Calculated properties

| Compound | Symmetry | System | Theory | Remark | Smallest-magnitude principal value of the ⁹¹Zr hyperfine tensor [MHz] | Intermediate-magnitude principal value of the ⁹¹Zr hyperfine tensor [MHz] | Largest-magnitude principal value of the ⁹¹Zr hyperfine tensor [MHz] |
|---|---|---|---|---|---|---|---|
| HZO | #7 | W–Al complex (W$_\text{Hf}$–Al$_\text{Zr}$), polar orthorhombic phase, Hf and Zr in alternate (001) planes, charge -1, spin 1, about C1 symmetry, nucleus: Zr with 7 O at 2.04 to 2.28 Å, 3.46 Å from the atom with the most spin | HSE | hardly checked against measurements for such a metal; the isotropic part is numerically unsure by about 3 MHz; the isotropic part lacks core polarization | -6.26 | -6.84 | -7.63 |
| monoclinic ZrO2 | P21/c | Ga on Zr's site next to a vacancy of O, charge +2, spin 1/2, on the O site with 3 Zr at a mean 2.09 Å, about C1 symmetry, nucleus: Zr with 7 O at 2.04 to 2.30 Å, 4.47 Å from the atom with the most spin | HSE | the isotropic part is numerically unsure by about 3 MHz; the isotropic part lacks core polarization | -0.58 | -0.65 | -2.71 |